First-principles data

Q: What does r²SCAN shifted to the HSE06 gap give for Na2TbWO8P (Ibca)?
A: The refractive index na at 589 nm is 1.71, the b-axis refractive index at 589 nm is 1.75 and the index of refraction for c-polarized light (589 nm) is 1.72.